Simulation summary

InGaTe3 (indium gallium telluride) (space group Cc, no. 9) by HSE06+D3 → theoretical least direct gap 1.45 eV, theoretical band gap with spin-orbit coupling 1.09 eV, density 5.93 g/cm³, energy above competing phases 3 meV/atom